{"formula": "F diffusion along the coincidence interface of Rh(111) with bcc Ta(110)", "case": "matched at 6:5 surface cells, rotated by 19.5°, Ta strained by -0.4% and -2.4%", "xc": "DFT-r2SCAN", "remark": "this method missed its lab check; an idealized interface; metastable, as the host can rebuild around the defect", "energy difference between the substitutional F–vacancy pair on Rh sites and the most stable state of F there [eV]": 0.58}